Calculated properties

formula & case & method & remark & activation barrier [eV] & reverse barrier (from the adsorbed products) [eV] & overall barrier (largest rise from any state to a later one, desorption included) [eV] \\
\hline
Si(001)-(2×1):H at an in-plane strain of +3.0% & reaction H* + H* → H2(g) (recombinative desorption) at neighbouring atoms of two dimers in one row (Si-H and Si-H), 2.51 nm² cell & r2SCAN+rVV10 & this method missed its lab check on barriers & 2.35 & 0.13 & 2.35 \\